Computed values

CoCu$_{3}$ in Cmmm
functional: optPBE-vdW
remark: doubtful: it includes the strain energy of another functional's geometry
ΔE$_{f}$: 0.1 eV per atom

ZrTiO4 in P-421m
functional: LDA
atomic volume: 11 Å³/atom

NiAg$_{5}$ in Cmmm
functional: PBEsol
ΔE$_{f}$: 0.1 eV per atom

C5RuSe5 in C2/c, at 8 GPa
functional: r2SCAN+rVV10
electron effective mass m*: 0.67 m_0